CaSb2Te4 (R-3m, no. 166) by r2SCAN and r2SCAN+rVV10 -> static dielectric constant ε_0 52.3
KC3O3 (Fddd) by r²SCAN -> static dielectric constant ε_0 5.9